Simulation summary

We ran r2SCAN meta-GGA on wurtzite InN (P63mc) (+3% biaxial strain in the (0001) plane) and found that its E(ε) − E(0) is 21.27 meV atom⁻¹ and its average in-plane normal stress (+ tensile, − compressive) is 7.083 GPa.
We ran GGA-PBEsol on half-Heusler MgCuBi (F-43m) (+1.5% biaxial strain in the (110) plane) and found that its density of states within about 0.2 eV of the Fermi energy is 0.203 states/eV per atom, its mean carrier speed at the Fermi energy is 7.554 10⁵ m/s, its E(ε) − E(0) is 3.126 meV atom⁻¹ and its average in-plane normal stress (+ tensile, − compressive) is 1.606 GPa.